DFT (r2SCAN) run on CaMg2F6 [P63/mcm] finished: net magnetization = 0.0 Bohr magnetons per atom
DFT (r2SCAN) run on Rb2FeF6 [I4/mmm] finished: average volume per atom = 17 A^3/atom
DFT (r2SCAN) run on LaAuSn [P-6m2], NM calculation finished: bulk elastic modulus = 74 GPa
r2SCAN+U run on ZnNiF6 [R-3] finished: calculated VBM–CBM gap = 2.1 eV
DFT (r2SCAN) run on LiCrSe2 [Pnma] finished: calculated minimum direct energy gap = 1.32 eV
DFT (r2SCAN) run on ScZr2Si2 [P4/mbm] finished: enthalpy of formation = -0.9 eV per atom
DFT-PBE run on Ca3PbH2 [Cmcm] finished: enthalpy of formation = -0.6 eV per atom
hybrid DFT (HSE06) run on RbCuMnF6 [P-1] finished: bandgap calculated with the HSE06 hybrid functional = 3.27 eV
DFT (r2SCAN) run on Na2CoP [P4/nmm] finished: bulk elastic modulus = 20 GPa
DFT (r2SCAN) run on Ra2NdBiO6 [R-3m] (remark: 4f moments left out) finished: net magnetization = 0.0 Bohr magnetons per atom
r2SCAN+U+rVV10 run on Co2TeO6 [P42/mnm] finished: current spin polarization P (maximized over direction) = 0.0 %, maximum altermagnetic splitting ΔE_max = 0.00 eV, average altermagnetic spin splitting = 0.000 eV
DFT (r2SCAN) run on TaVW [I4mm] finished: ρ_calc = 14.67 g cm⁻³, atomization energy per atom = 6.91 eV per atom, DOS at EF = 1.02 per eV per atom